Formula, Space group, System, Theory, Result
HfZrCuSi4(001), Cmcm, terminated by HfZrCuSi4 over HfZrCuSi4, r²SCAN, outer atoms move out from slab middle (Hf) -0.09 Å; outer atoms move out from slab middle (Zr) -0.09 Å; outer atoms move out from slab middle (Cu) -0.04 Å
TlNdP2S7, P21/c, "(100) surface, ending in Tl over 2 S", r²SCAN+rVV10, outer atoms move out from slab middle (Tl) -0.41 Å
YCu2Ge2(103), I4/mmm, terminated by Cu over Ge, r²SCAN, outer atoms move out from slab middle (Cu) -0.39 Å
LaYb3S6, P21/m, "(10-2) surface, ending in La over S", r²SCAN+rVV10, outer atoms move out from slab middle (La) -0.36 Å
LaPd2Al2(103), P4/nmm, terminated by PdAl over PdAl and 2 La, r²SCAN, outer atoms move out from slab middle (Pd) -0.17 Å; outer atoms move out from slab middle (Al) -0.32 Å
CdI2-type VI2, P-3m1, "(0001) surface, ending in I over V", r²SCAN+U+rVV10, outer atoms move out from slab middle (I) 0.02 Å
LaF3(10-10), P6_3/mmc, terminated by half a plane of F over LaF2, r²SCAN, outer atoms move out from slab middle (F) -0.06 Å
Ba2BiAlS5(130), Cmc2_1, terminated by S over 2 S and S, r²SCAN+rVV10, outer atoms move out from slab middle (S) -0.37 Å
cubic double perovskite Sr2CrReO6(111), -, terminated by half a plane of Cr over SrO3, r²SCAN, outer atoms move out from slab middle (Cr) -0.31 Å
Ag3NbSe2S2(010), Cmm2, terminated by half a plane of Ag over S, r²SCAN+rVV10, outer atoms move out from slab middle (Ag) -0.65 Å
strontium-intercalated graphite (SrC6), -, "(0001) surface plane, terminated by half a plane of Sr over 6 C", r²SCAN, outer atoms move out from slab middle (Sr) -0.03 Å
B2 NiGa(100), Pm-3m, terminated by half a plane of Ga over Ni, r²SCAN, outer atoms move out from slab middle (Ga) -0.18 Å
CaBiRuO6, P-31c, "(0001) surface, ending in half a plane of Ca over 3 O", r²SCAN, outer atoms move out from slab middle (Ca) -1.32 Å
ScTi3N4(110), Cmmm, terminated by half a plane of ScTi over 2 N, r²SCAN, outer atoms move out from slab middle (Sc) -0.12 Å; outer atoms move out from slab middle (Ti) -0.37 Å
ZnBe2S3(010), Fdd2, terminated by ZnBeS2 over S, r²SCAN, outer atoms move out from slab middle (Zn) -0.35 Å; outer atoms move out from slab middle (Be) -0.45 Å
Zn3Al5(001), P4/mmm, terminated by half a plane of Zn over Zn and Al, r²SCAN, outer atoms move out from slab middle (Zn) -0.42 Å